## MeOH adsorbed on bare α-quartz SiO2(0001), closed by siloxane bridges, adsorbed without dissociation, 0.70/nm²
RPBE-D3//r2SCAN+rVV10 results
remark: not checked against measurements
adsorption energy (negative if bound): -0.28 eV

## benzene adsorbed on Si(100)-(2×1), with one Cl on each dimer atom, coverage 0.85 per nm², intact
rev-vdW-DF2//r2SCAN+rVV10 results
remark: not checked against measurements
adsorption energy (negative if bound): -0.26 eV

## surface-bound AlH₂(acac) on Mo(110), acac: acetylacetonate
optB88-vdW//rev-vdW-DF2 results
remark: the same calculation in rev-vdW-DF2 missed its lab check; some starts fell apart, so it may be short-lived
adsorption energy E_ads (negative = bound): -3.39 eV
ΔE_form (ref. Al(s), CH₄(g), H₂O(g), H₂(g)): 0.50 eV

## C₂H₄ on β-Mo₂N(001) with both Mo and N atoms in the terminating layer
rev-vdW-DF2 results
remark: this method missed its lab check
adsorption energy E_ads (negative = bound): -1.53 eV
formation energy referenced to gas-phase CH₄ and H₂: 0.83 eV

## bis(N,N'-diisopropylacetamidinato)magnesium adsorbed on hydroxylated α-Al2O3(0001), with 15.3 bridging OH per nm², adsorbed without dissociation, 0.73/nm²
HSE06-D3//r2SCAN+rVV10 results
remark: not checked against measurements
adsorption energy (negative if bound): -1.79 eV

## GeH₄ on H-terminated Si₀.₅Ge₀.₅(100)-(2×1), with one H per dimer atom, adsorbed without dissociation, 0.82/nm²
rev-vdW-DF2//r2SCAN+rVV10 results
remark: not checked against measurements; one random arrangement of the alloy
adsorption energy (negative if bound): -0.20 eV

## SiH₄ on the clean diamond(100)-(2×1) surface with symmetric dimers, adsorbed without dissociation, 0.99/nm²
ωB97M-V//r2SCAN+rVV10 results
remark: the same calculation in r2SCAN+rVV10 missed its lab check; at best metastable, as a reacted form is lower in r2SCAN+rVV10
adsorption energy (negative if bound): -0.32 eV

## H2O adsorbed on bare monoclinic WO3(001), coverage 0.92 per nm², intact
RPBE-D3//r2SCAN+rVV10 results
adsorption energy (negative if bound): -0.81 eV

## SiMe3(NMe2) adsorbed on bare cubic TaN(100), distorted, adsorbed without dissociation, 0.65/nm²
r2SCAN+rVV10 results
remark: this method missed its lab check; the thin slab distorts; the surface is metastable, as it has a lower form; at best metastable, as a reacted form is lower in r2SCAN+rVV10
adsorption energy (negative if bound): -1.42 eV

## HNMe2 adsorbed on Co(0001), with a full layer of H in fcc hollows, coverage 1.19 per nm², intact
vdW-DF2 results
remark: not checked against measurements; at best metastable, as a reacted form is lower in r2SCAN+rVV10
adsorption energy (negative if bound): -0.39 eV

## CoCp2 adsorbed on bare Ru(0001), adsorbed without dissociation, 0.99/nm²
vdW-DF2 results
remark: the same calculation in r2SCAN+rVV10 missed its lab check
adsorption energy (negative if bound): -0.98 eV

## AlMe2Cl adsorbed on GaN(0001), with H on three in four of the top Ga atoms, coverage 0.95 per nm², intact
ωB97M-V//r2SCAN+rVV10 results
remark: not checked against measurements; the slab has an unscreened polarization field; counts from the monomer, though the vapour can be largely dimers; a bond of the surface opens
adsorption energy (negative if bound): -1.91 eV

## CH₃CH(CH₃)CH₃ adsorbed on the Hf/N termination of HfN(100)
rev-vdW-DF2 results
remark: this method missed its lab check; the program warned about an electronic state
adsorption energy E_ads (negative = bound): -0.43 eV
formation energy referenced to gas-phase CH₄ and H₂: 1.46 eV

## MeCHO adsorbed on 4H-SiC(0001), with one OH on each top Si atom, coverage 1.02 per nm², intact
r2SCAN+rVV10 results
remark: not checked against measurements; an idealized termination
adsorption energy (negative if bound): -0.38 eV

## GeH₄ adsorbed on clean Ge(100)-(2×2), primitive cell, buckled dimers, adsorbed without dissociation, 0.78/nm²
RPBE-D3//r2SCAN+rVV10 results
remark: the same calculation in r2SCAN+rVV10 missed its lab check; at best metastable, as a reacted form is lower in r2SCAN+rVV10
adsorption energy (negative if bound): -0.21 eV

## TiF₃ adsorbed on silicon-terminated C54-TiSi₂(111) after deposition of 8.8 at./nm² of silicon, A = 1.36 nm²
RPBE//rev-vdW-DF2 results
remark: the same calculation in rev-vdW-DF2 missed its lab check on clean surfaces
adsorption energy E_ads (negative = bound): -1.02 eV
ΔΔE_ads vs. clean surface (positive = weaker binding): 0.12 eV

## B₂H₆ on an amorphous HfO₂ film surface with [OH] = 6.7 nm⁻², adsorbed without dissociation, 0.84/nm²
r2SCAN+rVV10 results
remark: not checked against measurements; one small patch, and a learned potential made the glass
adsorption energy (negative if bound): -0.57 eV

## SiMe3Cl adsorbed on bare amorphous InGaZnO4, coverage 0.86 per nm², intact
rev-vdW-DF2//r2SCAN+rVV10 results
remark: not checked against measurements; one small patch, and a learned potential made the glass; at best metastable, as a reacted form is lower in r2SCAN+rVV10
adsorption energy (negative if bound): -1.01 eV

## AlCl3 adsorbed on fluorinated β-Ga2O3(010), with 2.9 terminal F and 8.7 bridging F per nm², coverage 0.73 per nm², intact
RPA@PBEsol//r2SCAN+rVV10 results
remark: not checked against measurements; counts from the monomer, though the vapour can be largely dimers; the surface is metastable, as it has a lower form
adsorption energy (negative if bound): -2.21 eV

## AlH₂Cl adsorbed on the Al-terminated θ-CuAl₂(001) surface
RPBE//rev-vdW-DF2 results
remark: the same calculation in rev-vdW-DF2 missed its lab check
adsorption energy E_ads (negative = bound): -1.30 eV
formation energy, ΔE_form, using solid Al, HCl gas and H₂ gas as references: -1.51 eV

## HfCl₄ on a β-Si₃N₄(0001) substrate with NH₂ and NH areal densities of 6.0 and 6.0 nm⁻², respectively, adsorbed without dissociation, 0.67/nm²
r2SCAN+rVV10 results
remark: not checked against measurements
adsorption energy (negative if bound): -1.35 eV

## atomic H adsorbed on bare InAs(110), coverage 0.64 per nm²
r2SCAN+rVV10 results
remark: this method missed its lab check
adsorption energy (negative if bound): -1.81 eV
E_ad referenced to 0.5 H₂: 0.53 eV

## RuO₄ adsorbed on monolayer MoS₂ (freestanding), adsorbed without dissociation, 0.72/nm²
HSE06-D3//r2SCAN+rVV10 results
remark: not checked against measurements
adsorption energy (negative if bound): -0.54 eV

## atomic S adsorbed on TiN(111), with a full layer of NH in the places of the next N, areal density of adsorbates: 1.08 nm⁻²
vdW-DF2 results
remark: not checked against measurements; an idealized termination; a bond of the surface opens
adsorption energy (negative if bound): -3.43 eV

## SF₆ on hydroxylated h-La₂O₃(0001) (10.0 OH/nm²), adsorbed without dissociation, 0.83/nm²
RPBE-D3//r2SCAN+rVV10 results
remark: not checked against measurements; one of several forms of this termination; the surface is metastable, as it has a lower form; at best metastable, as a reacted form is lower in r2SCAN+rVV10
adsorption energy (negative if bound): -0.25 eV

## SiH4 adsorbed on fluorinated monoclinic ZrO2(-111), with 18.0 F per nm², coverage 0.75 per nm², intact
RPBE-D3//r2SCAN+rVV10 results
remark: not checked against measurements; the surface is metastable, as it has a lower form
adsorption energy (negative if bound): -0.18 eV

## SiH3(NMe2) adsorbed on a free monolayer of h-BN, adsorbed without dissociation, 0.74/nm²
rev-vdW-DF2//r2SCAN+rVV10 results
remark: not checked against measurements
adsorption energy (negative if bound): -0.42 eV

## SiCl3N(C(CH3)(NCH3))(CH3) adsorbed on Co/Si-terminated CoSi(100)
r2SCAN+rVV10//rev-vdW-DF2 results
remark: the same calculation in rev-vdW-DF2 missed its lab check; a lower, chelated state may have been missed; the slab's lower magnetic state isn't used
adsorption energy E_ads (negative = bound): -1.51 eV
formation energy w.r.t. CH₄(g), NH₃(g), SiH₄(g), HCl(g) and H₂(g): 0.42 eV

## N2H4 adsorbed on Cu(111)
optB88-vdW//rev-vdW-DF2 results
remark: the same calculation in rev-vdW-DF2 missed its lab check
adsorption energy E_ads (negative = bound): -0.83 eV
formation energy referenced to gas-phase NH₃ and H₂: 1.05 eV

## Si₂H₆ on W(110) with one threefold-hollow O per two surface W atoms in a (2×1) arrangement, adsorbed without dissociation, 0.88/nm²
RPBE results
remark: not checked against measurements; at best metastable, as a reacted form is lower in r2SCAN+rVV10
adsorption energy (negative if bound): -0.02 eV

## CF₄ adsorbed on hydroxylated wurtzite ZnO(10-10), with 3.0 terminal OH, 3.0 bridging OH and 3.0 H₂O per nm², adsorbed without dissociation, 0.75/nm²
HSE06-D3//r2SCAN+rVV10 results
remark: not checked against measurements
adsorption energy (negative if bound): -0.19 eV